Simulation summary

When Cs$_3$AuGe$_4$ in No. 59 (at 300 K) is calculated with DFT (r2SCAN), the wavenumber below which modes carry 50% of the heat in a polycrystal with 100 nm grains is 23 cm-1 and the wavenumber below which modes carry 90% of the heat in a polycrystal with 100 nm grains is 58 cm-1.

We ran DFT (r2SCAN) on Hf$_3$O$_3$N$_2$ in No. 63 (at 600 K) and found that its wavenumber below which modes carry 50% of the heat in a polycrystal with 100 nm grains is 81 cm-1 and its wavenumber below which modes carry 90% of the heat in a polycrystal with 100 nm grains is 247 cm-1.

When Cu$_2$ZnO$_3$ in No. 59 (at 300 K) is calculated with DFT (r2SCAN), the wavenumber below which modes carry 50% of the heat in a polycrystal with 100 nm grains is 102 cm-1 and the wavenumber below which modes carry 90% of the heat in a polycrystal with 100 nm grains is 275 cm-1.

When ZrP2S7 in Fddd (at 300 K) is calculated with r²SCAN+rVV10, the wavenumber below which modes carry 50% of the heat in a polycrystal with 100 nm grains is 44 cm-1 and the wavenumber below which modes carry 90% of the heat in a polycrystal with 100 nm grains is 140 cm-1.

When lithium holmium tetraphosphate in No. 15 (at 300 K) is calculated with DFT (r2SCAN), the wavenumber below which modes carry 50% of the heat in a polycrystal with 100 nm grains is 63 cm-1 and the wavenumber below which modes carry 90% of the heat in a polycrystal with 100 nm grains is 343 cm-1.

When RhAsTe in No. 198 (at 600 K) is calculated with DFT (r2SCAN), the wavenumber below which modes carry 50% of the heat in a polycrystal with 100 nm grains is 84 cm-1 and the wavenumber below which modes carry 90% of the heat in a polycrystal with 100 nm grains is 170 cm-1.

When Ga$_5$As$_3$S$_3$ in No. 25 (at 300 K) is calculated with DFT (r2SCAN), the wavenumber below which modes carry 50% of the heat in a polycrystal with 100 nm grains is 69 cm-1 and the wavenumber below which modes carry 90% of the heat in a polycrystal with 100 nm grains is 125 cm-1.

When CaMn2P2 in P-3m1 (at 600 K) is calculated with DFT (r2SCAN), the wavenumber below which modes carry 50% of the heat in a polycrystal with 100 nm grains is 82 cm-1 and the wavenumber below which modes carry 90% of the heat in a polycrystal with 100 nm grains is 153 cm-1.